formula  functional  remark  exchange frequency per pathway with a surface atom at 25 °C [s⁻¹]  exchange frequency per pathway with a surface atom at 100 °C [s⁻¹]  exchange frequency per pathway with a surface atom at 250 °C [s⁻¹]  exchange frequency per pathway with a surface atom at 400 °C [s⁻¹]
one adsorbed Au atom on an Nb(100) substrate  transition-state theory on PBEsol with r2SCAN+rVV10's prefactor  the same calculation in r2SCAN+rVV10 missed its lab check on barriers; the prefactor is assumed, and may be tenfold off  8.8e-07  0.0040  59  12000